First-principles data

| Formula | Space group | Theory | Atomic volume [Å³/atom] |
|---|---|---|---|
| cubic Cs3AsS3 | P213 | HSEsol | 37.1 |
| Ir2Cu5Al8 | P4/mmm | DFT (r2SCAN) | 13.7 |
| monoclinic V6SeS11 | Pm | r2SCAN+rVV10 | 18.0 |
| monoclinic RbNaFe2O4 | P21 | DFT-PBE | 15.5 |